Simulation summary

Crystal	Symmetry	Functional	Remark	Result
wurtzite silicon carbide	-	PBE+D3	-	softest optical mode frequency at q = 0 (negative if unstable) 258.5 cm^-1
Al2 As1 In1 Sr1	No. 156	LAK	doubtful: it includes the strain energy of another functional's geometry	formation energy from the elements -0.26 eV per atom